Simulation summary

compound  space group  system  theory  density of states within about 0.4 eV of the Fermi level [states/eV per atom]
Nb14WMn  #123  neutral manganese-on-niobium antisite (site 4 of 5), 32-atom cell  r2SCAN meta-GGA  1.121
ScZrN  #156  carbon at the nitrogen position, 1 in 9  DFT-LDA  0.788